First-principles data

| Crystal | Space group | System | Theory | Strain along the (110) plane normal [%] |
|---|---|---|---|---|
| LiMg$_{14}$SbO$_{16}$ | No. 123 | +0.75% biaxial strain parallel to (110) | PBEsol | -0.371 |